Calculated properties

Compound, Case, Theory, Remark, Result
"Mo(110), with half a layer of O in threefold hollows (2×1)", "C atom (in C6H18HfN3; bonded to 3 H and N; one of 6 alike) of reacted Hf(NMe2)4 (split into C6H18HfN3 (on Mo and O) and C2H6N (on Mo)), coverage 0.89 per nm²", r2SCAN ΔSCF on r2SCAN+rVV10 geometries, "its lab check passed, but had no case like this; other products may be lower", Fermi-referenced C 1s XPS binding energy calibrated to a single measured peak 285.24 eV
clean NiSi(010) slab (Miller indices referred to the Pnma cell with b shortest), "C atom (bonded to O and S, and to Si of the surface) of intact adsorbed COS, surface coverage 0.89 nm⁻²", r2SCAN ΔSCF on r2SCAN+rVV10 geometries, "its lab check passed, but had no case like this; the thin slab distorts; the surface is metastable, as it has a lower form", Fermi-referenced C 1s XPS binding energy calibrated to a single measured peak 284.86 eV
amorphous SiO2 surface with OH at an areal density of 4.1 nm⁻², "C atom (in C4H12N2Sn; bonded to 3 H and N; one of 4 alike) of the adsorbed product of the step O-H* + O-Sn(NMe2)3* → (O)2Sn(NMe2)2* + HNMe2 (earlier: Sn(NMe2)4 binds at O-H and loses NMe2 as HNMe2), surface coverage 0.69 nm⁻²", PBEsol ΔSCF on r2SCAN+rVV10 geometries, "its lab check passed, but had no case like this; one small patch, and a learned potential made the glass; the surface is metastable, as it has a lower form; the product may have lower forms", "C 1s core ionization energy (relative to the vacuum level of the surface with no adsorbate, calibrated using one experimental peak) 291.59 eV"
uncovered (110) face of tungsten, "C atom (bonded to O and Mo, and to 3 W of the surface; one of 3 alike) of intact adsorbed Mo(CO)6, surface coverage 0.88 nm⁻²", r2SCAN ΔSCF on r2SCAN+rVV10 geometries, "its lab check passed, but had no case like this; at best metastable, as a reacted form is lower", Fermi-referenced C 1s XPS binding energy calibrated to a single measured peak 284.50 eV
"hydroxylated anatase TiO2(001), with 4.7 terminal OH per nm²", "C atom (in C8H25HfN4; bonded to 3 H and N; one of 8 alike) of reacted Hf(NMe2)4 (turned into C8H25HfN4 (with H from the slab, on O and Ti)), coverage 0.78 per nm²", PBEsol ΔSCF on r2SCAN+rVV10 geometries, "its lab check passed, but had no case like this; the real surface's full reconstruction is left out; other products may be lower", "C 1s core ionization energy (relative to the vacuum level of the surface with no adsorbate, calibrated using one experimental peak) 290.59 eV"
gaseous tris(methylcyclopentadienyl)scandium (Sc(MeCp)3), "C atom (bonded to H, 2 C and Sc; C-C 1.41 Å, C-Sc 2.67 Å; one of 6 alike), isolated molecule", HSE06 ΔSCF on r2SCAN+rVV10 geometries, "its lab check passed, but lacked some of these elements", "C 1s core ionization energy (vacuum-level reference, calibrated using one measured peak) 289.26 eV; shift in C 1s core ionisation energy relative to carbon attached to 4 H in CH4 gas -1.58 eV"
β-Si3N4 (0001) with surface densities of 6.0 nm⁻² for NH2 and 6.0 nm⁻² for NH, "C atom (in C9H24HfN3; bonded to 3 H and N; C-N 1.45 Å) of the adsorbed product of the step N-H* + Hf(NEtMe)4 → N-Hf(NEtMe)3* + HNEtMe, surface coverage 0.67 nm⁻²", PBEsol ΔSCF on r2SCAN+rVV10 geometries, "its lab check passed, but had no case like this; the product may have lower forms", "C 1s core ionization energy (relative to the vacuum level of the surface with no adsorbate, calibrated using one experimental peak) 289.47 eV"
uncovered (111) face of copper, "C atom (in C3H9GeO3; bonded to 3 H and O; one of 3 alike) of reacted Ge(OMe)4 (split into C3H9GeO3 (on Cu) and CH3O (on Cu)), surface coverage 1.14 nm⁻²", r2SCAN ΔSCF on r2SCAN+rVV10 geometries, "its lab check passed, but had no case like this; other products may be lower; the hole is probably overscreened in this small cell; a charge-transfer final state, so the main line may lie higher", Fermi-referenced C 1s XPS binding energy calibrated to a single measured peak 286.47 eV
gaseous ethanethiol (EtSH), "C atom (bonded to 2 H, C and S), isolated molecule", RPBE ΔSCF on r2SCAN+rVV10 geometries, -, "C 1s core ionization energy (vacuum-level reference, calibrated using one measured peak) 291.47 eV; shift in C 1s core ionisation energy relative to carbon attached to 4 H in CH4 gas 0.63 eV"
gaseous trimethoxo(pentamethylcyclopentadienyl)titanium (Ti(C5Me5)(OMe)3), "C atom (bonded to 3 H and C; one of 5 alike), isolated molecule", r2SCAN ΔSCF on r2SCAN+rVV10 geometries, -, "C 1s core ionization energy (vacuum-level reference, calibrated using one measured peak) 290.37 eV; shift in C 1s core ionisation energy relative to carbon attached to 4 H in CH4 gas -0.48 eV; initial-state contribution to the C 1s core-level shift relative to C bonded to 4 H in gas-phase CH4 0.48 eV; electronic relaxation part of the carbon 1s XPS shift, referenced to C attached to 4 H in CH4 vapour -0.96 eV"
"gaseous 1,1-dimethylhydrazine (Me2NNH2)", "C atom (bonded to 3 H and N; one of 2 alike), free molecule", r2SCAN ΔSCF on r2SCAN+rVV10 geometries, -, "C 1s core ionization energy (vacuum-level reference, calibrated using one measured peak) 291.26 eV; shift in C 1s core ionisation energy relative to carbon attached to 4 H in CH4 gas 0.42 eV; initial-state contribution to the C 1s core-level shift relative to C bonded to 4 H in gas-phase CH4 0.91 eV; electronic relaxation part of the carbon 1s XPS shift, referenced to C attached to 4 H in CH4 vapour -0.49 eV"
bare alpha-Al2O3 (0001), "C atom (in C4H10AlO; bonded to 3 H and C; one of 2 alike) of reacted AlMe2(OiPr) (split into C4H10AlO (on Al and O) and CH3 (on Al)), surface coverage 0.73 nm⁻²", r2SCAN ΔSCF on r2SCAN+rVV10 geometries, "its lab check passed, but had no case like this; other products may be lower", "C 1s core ionization energy (relative to the vacuum level of the surface with no adsorbate, calibrated using one experimental peak) 290.09 eV"